r2SCAN+rVV10 predicts that CsAuCl<sub>3</sub> (100) on a Sb<sub>2</sub>S<sub>3</sub> (100) substrate has a work of separation of 0.30 J/m², a shortest distance across of 3.29 Å and an interface dipole of 0.09 eV. r2SCAN+rVV10 predicts that P63/mmc Sr(0001) on I-42m Cu2CdSiTe4(110) (remark: this method failed a lab check: work of separation) has a work of separation of 1.67 J/m². r2SCAN+rVV10 gives Ag<sub>2</sub>GeO<sub>3</sub> (011) on a MgF<sub>2</sub> (100) substrate a work of separation of 0.79 J/m², a shortest distance across of 2.12 Å and an interface dipole of -2.09 eV. r2SCAN+rVV10 predicts that the AlN (11−20)/Zn (0001) interface (remark: this method failed its lab check) has a work of separation of 1.20 J/m², a work of adhesion (at most twice the metal's surface energy) of 1.15 J/m² and a contact angle of 0 degrees.